Computed values

An O atom (of a hydroxyl; neighbours Ga at 1.92 Å (which has 3 O), Ga at 1.96 Å (5 O); H at 0.978 Å; 0.98 Å from the defect) at interstitial H (charge -1; as a hydroxyl; nearest metals Ga at 2.5 Å, Ga at 2.5 Å, Ga at 2.8 Å, Ga at 2.9 Å and Ga at 3.1 Å) in amorphous Ga2O3 (a-Ga2O3) was studied in LAK on r²SCAN geometries (remark: such values missed their lab check; a learned potential made the glass; metals trap two of the electrons), where its nuclear quadrupole coupling constant C_Q of ¹⁷O equals 6.57 MHz and its quadrupolar asymmetry parameter ηQ equals 0.42.
Within r2SCAN, an O atom (bonded to 1 Ga and 3 Zn; 3.68 Å from the defect) at an O vacancy holding one H (charge +1; as H on metal; the missing O was bonded to 1 Ga and 3 Zn; nearest metals Ga at 1.7 Å, Zn at 2.0 Å, Zn at 2.3 Å, Zn at 2.4 Å and Zn at 3.4 Å) in amorphous ternary oxide containing gallium and zinc in a mole ratio of 1 to 5 (remark: such values missed their lab check; a learned potential made the glass) is found to have a nuclear quadrupole coupling constant C_Q of ¹⁷O of 2.00 MHz and a quadrupolar asymmetry parameter ηQ of 0.37.
Within r2SCAN, an O atom (bonded to 1 Ga and 2 Zn; to 1 Ga and 3 Zn without the defect; 3.80 Å from the defect) at interstitial H (charge +1; as a hydroxyl; nearest metals Ga at 2.2 Å, Ga at 2.4 Å, Ga at 2.6 Å, Ga at 3.1 Å and Zn at 3.3 Å) in amorphous Ga-Zn oxide (Ga:Zn = 2:1) (remark: such values missed their lab check; a learned potential made the glass) is found to have a nuclear quadrupole coupling constant C_Q of ¹⁷O of 4.83 MHz and a quadrupolar asymmetry parameter ηQ of 0.33.
An O atom (bonded to 2 In and 1 Ga; 3.44 Å from the defect) at interstitial H (charge +1; as a hydroxyl; nearest metals Ga at 2.3 Å, In at 2.5 Å, In at 2.5 Å, Ga at 2.6 Å and Ga at 2.8 Å) in a-In–Ga–Zn–O with cation ratio In:Ga:Zn = 1:4:1 was studied in LAK on r²SCAN geometries (remark: such values missed their lab check; a learned potential made the glass), where its nuclear quadrupole coupling constant C_Q of ¹⁷O equals 4.97 MHz.
An O atom (bonded to 1 In and 2 Ga; 2.90 Å from the defect) at an O vacancy (charge 0; the missing O was bonded to 2 In, 1 Ga and 1 Zn; nearest metals In at 1.7 Å, Ga at 1.8 Å, In at 2.7 Å, Zn at 2.7 Å and Ga at 3.6 Å) in a-In–Ga–Zn–O with cation ratio In:Ga:Zn = 3:1:2 was studied in LAK on r²SCAN geometries (remark: such values missed their lab check; a learned potential made the glass), where its nuclear quadrupole coupling constant C_Q of ¹⁷O equals 4.81 MHz.
Within LAK on r²SCAN geometries, an O atom (bonded to 1 In and 2 Ga; 3.64 Å from the defect) at interstitial H (charge -1; as a hydroxyl; nearest metals Ga at 2.4 Å, Ga at 2.5 Å, Ga at 2.5 Å, In at 2.9 Å and Ga at 3.2 Å) in amorphous ternary oxide containing indium and gallium in a mole ratio of 1 to 2 (remark: such values missed their lab check; a learned potential made the glass; metals trap two of the electrons, and in HSE06 such forms are almost never as stable as charge +1) is found to have a nuclear quadrupole coupling constant C_Q of ¹⁷O of 5.17 MHz.
Within r2SCAN, an O atom (bonded to 4 In; 2.87 Å from the defect) at interstitial H (charge +1; as a hydroxyl; nearest metals In at 2.7 Å, In at 2.7 Å, In at 2.8 Å, In at 2.9 Å and In at 3.0 Å) in amorphous ternary oxide containing indium and gallium in a mole ratio of 3 to 1 (remark: such values missed their lab check; a learned potential made the glass; includes a lasting rearrangement of the glass) is found to have a nuclear quadrupole coupling constant C_Q of ¹⁷O of -3.16 MHz and a quadrupolar asymmetry parameter ηQ of 0.30.
An O atom (bonded to 2 Ga; 3.90 Å from the defect) at an O vacancy holding one H (charge +1; as H on metal; the missing O was bonded to 4 Ga; nearest metals Ga at 1.9 Å, Ga at 2.1 Å, Ga at 2.5 Å, Ga at 2.7 Å and Ga at 3.0 Å) in amorphous ternary oxide containing indium and gallium in a mole ratio of 1 to 5 was studied in LAK on r²SCAN geometries (remark: such values missed their lab check; a learned potential made the glass; the structure isn't a minimum in HSE06; includes a lasting rearrangement of the glass), where its nuclear quadrupole coupling constant C_Q of ¹⁷O equals 4.98 MHz.